Simulation summary

Crystal	Space group	Case	Method	Remark	Result
sinoite (Si₂N₂O)	-	P_O, 16.7% P-doped	WC	-	net spin moment of the cell 1 μB; largest spin moment on one atom 0.315 μB
NiRu	R-3m	-	PBE	-	density of states within about 0.2 eV of the Fermi level 1.375 states/eV per atom; mean Fermi velocity 3.576 10⁵ m/s
KSbS₂	C2/c	(001) facet, 8.8 Å thick film	PBE0@PBE	-	electron affinity 2.6 eV
Pb₂O₃	P2₁/c	(010) facet, 5.8 Å thick film	r2SCAN	-	ionization energy 5.9 eV
SnGeSb2Te5	Cm	-	PBEsol	-	energy of formation -0.1 eV/atom
ordered PtGe₀.₅Si₀.₅	Pmc2₁	-	r2SCAN	-	density of states within about 0.2 eV of the Fermi level 0.220 states/eV per atom
CoPt2Si6	Immm	-	PBE	-	energy of formation -0.4 eV/atom
VCsAs₂Te₇	C2	-	PBE	-	shortest distance between two atoms 2.606 Å
AlGaIn₂O₆	R3̄	(112̄0) facet, 7.9 Å thick film	PBE	-	calculated band gap 1.4 eV
Zn₃S₂Se	Imm2	(100) facet, 3.9 Å thick film	PBEsol	-	surface energy 0.4 J/m2
TiZrSr₂O₆	I4/m	neutral Ti_Sr, 30-site supercell	PBE	-	net spin moment of the cell 1.955 μB; largest spin moment on one atom 0.903 μB
HfZrC2	P4/mmm	neutral Zr vacancy, 32-atom cell, from the pure elements	PBE	doubtful: it includes the strain energy of another functional's geometry	defect formation energy 9.0 eV